DFT results

We ran r2SCAN meta-GGA on Si$_{6}$TiWZr (space group P2, #3) and found that its volume is 14.6 Å³/atom.

When MoS$_{4}$W (space group R3m, #160) is calculated with PBE+D3(BJ), the volume is 17.3 Å³/atom.